Compound & Space group & Case & Method & Remark & Result \\
\hline
zinc aluminum sulfide (ZnAl2S4) & P-42m & - & DD-RSH-CAM & - & theoretical smallest valence-to-conduction band gap at the same k-point 4.609 eV \\
Cs2InGaH4 & Amm2 & - & r2SCAN & - & me* 0.14 mₑ \\
Y2N & P-3m1 & - & PBEsol & - & ΔHf -1.16 eV per atom \\
half-Heusler sodium zinc antimonide & F-43m & - & PBEsol & - & Hill shear modulus 27.23 GPa; E_Hill 67.69 GPa; elastic stiffness c11 81.89 GPa; elastic stiffness c12 24.84 GPa; elastic stiffness c44 26.41 GPa; isotropic Poisson ratio (VRH) 0.243 \\
SnHfSi2O7 & C2 & - & optPBE-vdW & doubtful & hole eff. mass (directional harmonic avg.) 1.998 mₑ \\
Sc3IrGaAl2Ge2 & Amm2 & - & PET-OMat-S (machine-learned potential) & - & average volume per atom 17.7 Å3/atom \\
Mg6Al2N & Fm-3m & - & PET-OMAD-S (machine-learned potential) & - & Hill shear modulus 30.88 GPa; E_Hill 77.65 GPa; elastic stiffness c11 83.19 GPa; elastic stiffness c12 38.41 GPa; elastic stiffness c44 38.30 GPa; isotropic Poisson ratio (VRH) 0.257 \\
CsAgSe & P63/mmc & - & r2SCAN & - & me* 0.11 mₑ \\
Y4Si3GeO14 & Pm & - & LDA & doubtful: it includes the strain energy of another functional's geometry & ΔHf -3.38 eV per atom \\
KTlBa2Br6 & R3 & - & r2SCAN & - & average volume per atom 42.9 Å3/atom \\
PtSnTe3S & P3m1 & - & rev-vdW-DF2 & - & ΔHf -0.28 eV per atom \\
scheelite strontium tungsten oxide & - & +1.6% uniaxial strain along [110] & r²SCAN+D3(BJ) & - & strain energy 1.182 meV atom⁻¹; uniaxial stress (tension positive) 1.599 GPa \\
BaPd2Al & P63/mmc & - & SevenNet-l3i5 (machine-learned potential) & - & B0 58 GPa \\
TiCu3In2 & P4/mmm & - & PBEsol & - & lowest zone-center optical phonon frequency (negative if imaginary) 69.67 cm^-1 \\
Ba4BiCl5 & Immm & - & PBEsol & doubtful & orientationally averaged electronic relative permittivity εr,∞ 4.471; long-wavelength index of refraction (isotropic average) 2.114 \\
In3Ga2As4Bi & R3m & - & PBEsol & - & B0 53 GPa \\